{"formula": "cubic InNiBi(110) slab", "sg": "F-43m", "case": "d_slab = 11.2 Å", "xc": "GGA-PBEsol", "density of states within about 0.2 eV of the Fermi level [states/eV per atom]": 0.497}